First-principles data

Task: estimate the rev-vdW-DF2 result for O3 on W(110) bearing a (2×1) half layer of O at threefold sites (coverage 0.88 per nm², reacted: split into 3 × O (on W), 2 O-O bonds opened) (remark: not checked against measurements).
Answer: reactive adsorption energy relative to the gas-phase molecule (negative = exothermic) -12.77 eV

Task: estimate the rev-vdW-DF2 result for the SiH3Cl/TiN(100) adsorption system with a bare substrate (coverage 0.86 per nm², reacted: split into SiH3 (on N and Ti) and Cl (on Ti), 1 Si-Cl bond opened) (remark: the same calculation in r2SCAN+rVV10 missed its lab check; other products may be lower).
Answer: reactive adsorption energy relative to the gas-phase molecule (negative = exothermic) -1.29 eV

Task: estimate the HSE06-D3//r²SCAN+rVV10 result for SiI4 on clean Si(100)-p(2×2) with buckled dimers (coverage 0.85 per nm², reacted: split into SiI2 (on Si) and 2 × I (on Si), 2 I-Si bonds opened) (remark: the same calculation in r2SCAN+rVV10 missed its lab check; other products may be lower).
Answer: reactive adsorption energy relative to the gas-phase molecule (negative = exothermic) -4.48 eV

Q: What does HSE06-D3//r²SCAN+rVV10 give for HCl on bare beta-Ga2O3(010) (coverage 0.73 per nm², reacted: split into Cl (on Ga) and H (on O), 1 Cl-H bond opened) (remark: not checked against measurements; the surface is metastable, as it has a lower form; other products may be lower)?
A: The reactive adsorption energy relative to the gas-phase molecule (negative = exothermic) is -3.03 eV.

Q: What does r²SCAN+rVV10 give for SiCl4 adsorbed on bare θ-TaN(0001), ending in Ta (coverage 1.12 per nm², reacted: split into SiCl (on Ta) and 3 × Cl (on Ta), 3 Si-Cl bonds opened) (remark: this method missed its lab check; the surface is metastable, as it has a lower form; other products may be lower)?
A: The reactive adsorption energy relative to the gas-phase molecule (negative = exothermic) is -7.72 eV.

Task: estimate the HSE06-D3//r²SCAN+rVV10 result for HfCp(NMe2)3 adsorbed on α-quartz SiO2(0001) with 9.7 geminal silanols per nm² (coverage 0.70 per nm², reacted: HfC11H25N3 (with H2 from the surface, on O)) (remark: the same calculation in r2SCAN+rVV10 missed its lab check; other products may be lower).
Answer: reactive adsorption energy relative to the gas-phase molecule (negative = exothermic) -1.96 eV

Q: What does RPBE-D3//r²SCAN+rVV10 give for InMe3 adsorbed on fluorinated rutile SnO2(110), with 4.7 terminal F and 4.7 bridging F per nm² (coverage 0.78 per nm², reacted: split into InC2H6 (on F) and CH3 (on F), 1 In-C bond opened) (remark: not checked against measurements; electrons probably enter the slab's conduction band, so it's sensitive to the cell and method; depends on the slab's thickness)?
A: The reactive adsorption energy relative to the gas-phase molecule (negative = exothermic) is -2.57 eV.

Task: estimate the RPBE-D3//r²SCAN+rVV10 result for NH3 adsorbed on AlN(0001), with OH on three in four of the top Al atoms and H2O on the rest (coverage 1.00 per nm², reacted: NH4 (with H from the surface, unbound)) (remark: not checked against measurements; the slab has an unscreened polarization field; the surface is metastable, as it has a lower form; other products may be lower).
Answer: reactive adsorption energy relative to the gas-phase molecule (negative = exothermic) -0.75 eV

Q: What does vdW-DF2 give for WCl6 adsorbed on the clean NiSi(010) surface, indexed in the Pnma setting with b shortest (coverage 0.89 per nm², reacted: split into WCl4 (on Ni and Si) and 2 × Cl (on Si), 2 W-Cl bonds opened) (remark: not checked against measurements; the thin slab distorts; the surface is metastable, as it has a lower form; other products may be lower)?
A: The reactive adsorption energy relative to the gas-phase molecule (negative = exothermic) is -3.06 eV.

Q: What does rev-vdW-DF2 give for the WF6/RuAl(110) adsorption system with a bare substrate (coverage 1.00 per nm², reacted: split into WF4 (on Al and Ru) and 2 × F (on Al and Ru), 2 W-F bonds opened) (remark: the same calculation in r2SCAN+rVV10 missed its lab check; other products may be lower)?
A: The reactive adsorption energy relative to the gas-phase molecule (negative = exothermic) is -2.34 eV.

Q: What does vdW-DF2 give for SiH3(NMe2) adsorbed on bare Mo(110) (coverage 0.89 per nm², reacted: split into SiC2H6N (on Mo) and 3 × H (on Mo), 3 Si-H bonds opened) (remark: the same calculation in r2SCAN+rVV10 missed its lab check; other products may be lower)?
A: The reactive adsorption energy relative to the gas-phase molecule (negative = exothermic) is -2.75 eV.

Task: estimate the rev-vdW-DF2 result for trisilylamine adsorbed on bare Ir(111) (coverage 0.98 per nm², reacted: split into Si3NH3 (on Ir) and 6 × H (on Ir), 6 Si-H bonds opened) (remark: the same calculation in r2SCAN+rVV10 missed its lab check).
Answer: reactive adsorption energy relative to the gas-phase molecule (negative = exothermic) -6.80 eV